## MgPb2S2Se (space group Immm, No. 71)
LAK results
formation energy per atom: -0.9 eV/atom

## SrCaNBr (space group P2/m, No. 10)
rev-vdW-DF2 results
formation energy per atom: -1.6 eV/atom

## Ti2RuAl5 (space group Cmmm)
PET-MAD-S 1.6 (machine-learned potential) results
formation energy per atom: -0.5 eV/atom

## Ir2PdGe3 (space group P4/mmm)
r²SCAN results
formation energy per atom: 0.0 eV/atom

## BaGa3Si (space group I4mm, No. 107)
PET-MAD-S 1.6 (machine-learned potential) results
formation energy per atom: -0.4 eV/atom

## Sc2PBi (space group P63/mmc, No. 194)
OFR2 results
formation energy per atom: -1.2 eV/atom

## GaAlS2Se (space group Cm, No. 8)
LDA results
formation energy per atom: -0.9 eV/atom

## Ti2PtPdIn2 (space group P-6m2, No. 187)
HSE06 results
formation energy per atom: -0.6 eV/atom

## BaCaAs2 (space group P-6m2, No. 187)
RPA@r2SCAN results
formation energy per atom: -1.2 eV/atom

## La2TaNb3Ru6 (space group I4mm, No. 107)
r²SCAN results
formation energy per atom: -0.3 eV/atom

## Mn3Pt (space group P63/mmc, No. 194)
MACE-MPA-0 (machine-learned potential) results
formation energy per atom: -0.2 eV/atom

## HfZrN2 (space group P63/mmc, No. 194)
optPBE-vdW results
formation energy per atom: -1.9 eV/atom

## Ca2AlSn3Ge4 (space group Cm, No. 8)
PBEsol results
formation energy per atom: -0.3 eV/atom

## Ca2AlSbO6 (space group C2/m, No. 12)
BLYP results
remark: doubtful: it includes the strain energy of another functional's geometry
formation energy per atom: -2.6 eV/atom

## Ti2Nb4NiRu5 (space group I4/mmm, No. 139)
PBEsol results
formation energy per atom: -0.4 eV/atom

## CaPt3Al2 (space group P6/mmm, No. 191)
GAM results
formation energy per atom: -0.6 eV/atom

## Tl4GeBi2S (space group I-42m)
r2SCAN+D3(BJ)-ATM results
formation energy per atom: 0.1 eV/atom

## Nb4InC2Te (space group P-6m2, No. 187)
vdW-DF-cx results
remark: doubtful: it includes the strain energy of another functional's geometry
formation energy per atom: -0.5 eV/atom

## Mg4Bi2AsPO12 (space group Amm2)
PBEsol+D3(BJ) results
remark: doubtful: it includes the strain energy of another functional's geometry
formation energy per atom: -2.1 eV/atom

## K2CaI3Br (space group Cm, No. 8)
optB86b-vdW results
remark: doubtful: it includes the strain energy of another functional's geometry
formation energy per atom: -1.9 eV/atom

## Rb2PbCd2Se4 (space group C2/m)
WC results
formation energy per atom: -0.9 eV/atom

## MoTaSnSe6 (space group P3m1, No. 156)
SCAN+rVV10 results
formation energy per atom: -0.4 eV/atom

## Ta3NbNi4Ga4 (space group P-43m, No. 215)
SevenNet-l3i5 (machine-learned potential) results
formation energy per atom: -0.3 eV/atom

## TaNbMo6 (space group P4/mmm, No. 123)
PET-OMat-S (machine-learned potential) results
formation energy per atom: -0.1 eV/atom

## Sr6Al4As5P3 (space group P1)
MACE-MPA-0 (machine-learned potential) results
formation energy per atom: -1.0 eV/atom

## CaIrGa3 (space group I4mm)
LDA results
formation energy per atom: -0.5 eV/atom

## V3Pd (space group Cmmm, No. 65)
MS2 results
remark: doubtful: it includes the strain energy of another functional's geometry
formation energy per atom: -0.1 eV/atom

## Fr2PBr5 (space group I4mm, No. 107)
BEEF-vdW results
formation energy per atom: -1.2 eV/atom

## BaZnSn (space group P63/mmc, No. 194)
r²SCAN results
formation energy per atom: -0.6 eV/atom

## GeSi2 (space group C2/m, No. 12)
r²SCAN results
formation energy per atom: 0.0 eV/atom

## Rh3Hg2Sb (space group P-3m1, No. 164)
vdW-DF-cx results
remark: doubtful: it includes the strain energy of another functional's geometry
formation energy per atom: -0.1 eV/atom

## Hf2NiAl3 (space group R-3m)
PET-OMat-S (machine-learned potential) results
formation energy per atom: -0.5 eV/atom